| Formula | Symmetry | Case | Functional | Remark | Result |
|---|---|---|---|---|---|
| the reaction CoCp(CO)2* → Co(CO)2* + (Cp)* on Si-terminated CoSi2(111) precovered with 3.4 (Cp) per nm² | - | 1.49 nm² cell | RPBE//rev-vdW-DF2 | the barrier may be far too high, as the path may not begin at the reactant's lowest pose; the layer rearranges into a higher form than its reference, and a lower one may exist; the search may have missed a lower arrangement of the layer; DFT didn't follow the whole path; it binds differently on the clean surface; the clean surface's value is doubtful | change in transition-state energy from the clean surface, with both energies relative to the gas 2.40 eV |
| layered hexagonal (held flat) AlN with Sr on 8.33% of the cation sites and Ge on 8.33% of the cation sites | - | stress-free, one quasi-random Al40Sr4Ge4N48 cell | HSE06 on r2SCAN+rVV10 geometries | not checked against measurements | energy above the wurtzite phase 318.1 meV per formula unit |
| hydroxylated (-111) face of monoclinic-phase HfO2 bearing 2.3 terminal and 2.3 bridging OH groups per square nanometer | - | surface O atom (bonded to Hf, and to Zr of the adsorbate; 0.3 Å above the adsorbate-free surface's top heavy atom) beside the adsorbed product of the step O-H* + O-Zr(C5H5)(NMe2)2* → (O)2Zr(C5H5)(NMe2)* + HNMe2 (earlier: ZrCp(NMe2)3 binds at O-H and loses NMe2 as HNMe2), surface coverage 0.76 nm⁻² | r2SCAN+rVV10 | the product may have lower forms | O–Hf bond length 2.01 Å; d(O–Zr_ads) 1.93 Å |
| GaP(001)-2×2:H | - | neutral Te atom on P's site, 1 H atom per dimer, A_cell = 1.18 nm² | rev-vdW-DF2//r2SCAN+rVV10 | r2SCAN+rVV10 missed its lab check | subsurface segregation energy from the ninth to the third atomic plane (negative if favourable) -0.50 eV; ΔE_seg, 9th → 5th atomic layer (< 0 if favourable) -0.11 eV; E_seg (atomic layer 9 → 7, negative = favorable) -0.11 eV |
| HfSiO4 | I41/amd | Sr on Hf's site | DFT-HSE06 | - | Sr–O nearest-neighbour bond length for charge 0 2.25 Å; Sr displacement from the ideal lattice site, charge state 0 0.21 Å; Sr–O nearest-neighbour bond length for charge -2 2.29 Å; Sr displacement from the ideal lattice site, charge state -2 0.00 Å |
| cubic SrTiO3 (Pm-3m) doped with W on 6.25% of the Ti sites (1.0×10²¹ cm⁻³) | - | non-SOC calculation, ordered array of neutral impurities, host at its undoped r2SCAN lattice constants | TASK on r2SCAN geometries | not checked against measurements | dopant-induced energy shift of the lowest-lying state split from the valence-band edge -0.240 eV; spectral weight of the lowest VBM-derived level 22 %; shift of the second-lowest VBM sublevel (doped − undoped) -0.085 eV; Bloch spectral weight of the second level of the split VBM in order of increasing energy 76 % |
| amorphous In-Ga oxide (In:Ga = 1:1) | - | O atom (bonded to 2 In and 2 Ga; to 1 In and 2 Ga without the defect; 3.08 Å from the defect) at an O vacancy (charge +2; the missing O was bonded to 3 In; nearest metals In at 2.7 Å, In at 2.7 Å, Ga at 2.8 Å, In at 2.9 Å and In at 3.2 Å) | DFT-r2SCAN | not checked against measurements; a learned potential made the glass; without the cell's charged background, about 0.2 eV higher per unit of positive charge; with the core hole its sign may differ | initial-state O 1s core-level shift (CLS) from the mean O binding energy in the defect-free film 0.68 eV; O 1s binding energy shift in the initial-state approximation, relative to the same atom without the defect 0.24 eV |
| third intermediate in the aqueous cleavage of the Si-N bond of Si(NHSiH3)(OH)2-NHSiH3 (a cluster model of silicon nitride) by acid hydrolysis with H3O⁺ | - | 3 further explicit waters, etchant at 1 mol/L, associative path; at this point: adduct | ωB97M-V/SMD//B3LYP-D4 | - | Si–N(leaving group) Wiberg bond index 0.69; IAO charge q(N) of the leaving atom -1.15 e |
| 4H-CSi | P63mc, hexagonal | As–Sc defect pair (As_Si–Sc_Si), lowest-energy configuration for each charge state | DD-r2SCAN | not checked against measurements | Ω_rel at q = 0 11.6 Å3; rate of change of formation energy with (001) in-plane biaxial tensile strain at charge 0 -364 meV/%; strain coefficient of the formation energy for uniaxial stress along [100], tension positive, charge state q = 0 -145 meV/% |
| wurtzite AlN | - | Ti–Zr defect pair (Ti_Al–Zr_Al), charge +1, spin 1/2, about Cs symmetry, nucleus: Al with 4 N at 1.86 to 1.90 Å, 3.23 Å from the atom with the most spin, mean of 2 alike | DFT-HSE06 | - | quadrupole coupling constant CQ(²⁷Al) -3.20 MHz; η 0.57; ∫(ρ↑ − ρ↓) dV over the atom's Voronoi cell 0.004 electrons; net p-electron spin within the atom's projector augmented-wave sphere 0.001 electrons; Nd↑ − Nd↓ in the atom's PAW sphere 0.001 electrons |
| amorphous SiO2 with a surface OH density of 4.1 nm⁻² | - | band of the antisymmetric N-C stretch of CH2 bonded to C and N (mixed with the skeletal bend at CH2 bonded to two C; 2 modes per cell) at the reacting site after the step O-H* + SiMe3(NC4H8) → O-SiMe2(NC4H8)* + CH4, cell covering 1.5 square nanometres | rev-vdW-DF2 | not checked against measurements; one small patch, and a learned potential made the glass; the product may have lower forms | infrared intensity per cell for polarization perpendicular to the surface 31 km/mol |
| the gas-phase ligand exchange IrCl(CO)3 + AlI3 → IrI(CO)3 + AlClI2 | - | - | CCSD(T)//ωB97X-D3(BJ) | not checked against measurements | ΔH of reaction at 298 K -48.9 kJ/mol |
| cubic CeO2 | - | Mn on Ce's site | G0W0 from r2SCAN + r2SCAN relaxation energies | less sure for a partly filled d or f shell; r2SCAN misplaces the host's 4f levels; a charge may not be stable; the host's gap may be too narrow; not converged with the cell's size; not checked against measurements | (3+/2+) triple donor level above the valence band 0.43 eV |
| CoSi | P213, cubic | Br hopping between interstitial positions, via kick-out of Co by Br, p(HBr) = p(H2) = 1 bar, assuming the dilute limit and no compound formation | RPBE + harmonic transition-state theory on rescaled r2SCAN geometries and vibrations | not checked against measurements; the small cell strains the interstitial, raising its energy; the small cell strains the saddle, raising its energy; one saddle of the network is mostly a move of host atoms, with an assumed prefactor; an unconverged hop may be higher | base-10 logarithm of the permeability in atoms per meter per second at 100 °C -141.9; base-10 logarithm of the permeability in atoms per meter per second at 400 °C -71.3; base-10 logarithm of the permeability in atoms per meter per second at 800 °C -38.6 |
| amorphous In-Ga-Zn oxide (In:Ga:Zn = 5:1:6) | - | In atom (bonded to 5 O; 3.09 Å from the defect) at interstitial H (charge -1; as H on metal; nearest metals Zn at 1.6 Å, Zn at 1.7 Å, In at 3.1 Å, In at 3.4 Å and Zn at 3.4 Å) | HSE06 on r2SCAN geometries | such values missed their lab check, which had only other elements; a learned potential made the glass; usually not the lowest form at this charge; includes a lasting rearrangement of the glass | ¹¹⁵In C_Q 423 MHz |
| bare (110) face of GaAs | - | surface Ga atom (bonded to H and 3 As; 0.1 Å below the adsorbate-free surface's top heavy atom) beside the adsorbed product of the step H2 → H* + H* (H2 dissociates at a bond to H), surface coverage 0.74 nm⁻² | HSE06 ΔSCF on r2SCAN+rVV10 geometries | its lab check passed, but had no case like this; the product may have lower forms | ΔEB(Ga 2p3/2) relative to the substrate line -0.24 eV |